DFT results

SevenNet-l3i5 (machine-learned potential) run on AgCu5Sb2 [Amm2] (remark: without LO-TO splitting) finished: ω_max(Γ) = 201 cm⁻¹
RPBE run on YV3O6 [R3] finished: calculated bandgap energy = 0.00 eV
rev-vdW-DF2 run on K2TaNbO6 [R3m], -2.25% biaxial strain in the (0001) plane, other dimensions held (remark: doubtful) finished: m_h* (harmonic average over directions) = 1.477 m_e
DFT-PBE run on Ni2GeSi [P4/mmm] finished: cell volume per atom = 12.7 Å^3/atom